AlLaZn (No. 12), at the lattice parameters of LaNiAl by vdW-DF2 (remark: doubtful: a control may not isolate what it is meant to, or may not be quite as described) → D(E) averaged from about 0.2 eV below to about 0.2 eV above EF 0.416 states/eV per atom
NiSiSr (No. 129) by MACE-MPA-0 (machine-learned potential) → C44 23.41 GPa, Voigt-Reuss-Hill Poisson ratio ν_VRH 0.244, aggregate compressional wave velocity VP 4.181 km/s, transverse elastic wave velocity in the polycrystal 2.434 km/s, Debye temperature ΘD from the average sound velocity 283.4 K